Calculated properties

α-Al2O3 (#167), Pd replacing Al, charge -2, spin 1/2, about C1 symmetry, nucleus: O with 3 Al at 1.77 to 1.86 Å and 1 Pd at 2.10 Å, 2.1 Å from the atom with the most spin | DD-PBE0 on HSE06 geometries (remark: the sign means little, as η is near 1) | quadrupole coupling eQVzz/h of ¹⁷O: 1.96 MHz
m-HfO2, complex of Sr replacing Hf and Si replacing Hf, charge -1, spin 1/2, about C1 symmetry, nucleus: O with 3 Hf at 2.05 to 2.12 Å, 2.68 Å from the atom with the most spin | r2SCAN on HSE06 geometries (remark: this charge is never the stable one) | quadrupole coupling eQVzz/h of ¹⁷O: -0.58 MHz | net spin on the atom (in its Voronoi cell): 0.021 electrons